crystal & space group & case & theory & remark & isotropic ²⁷Al HFCC [MHz] & ²⁷Al dipolar hyperfine coupling b (A∥ = a_iso + 2b) [MHz] \\
\hline
wurtzite AlN & P63mc & Zn on Al's site, charge +1, spin 1, about Cs symmetry, nucleus: Al with 4 N at 1.87 to 1.93 Å, 1.93 Å from the atom with the most spin & HSE06 & the isotropic part lacks core polarization & -10.1 & 0.73 \\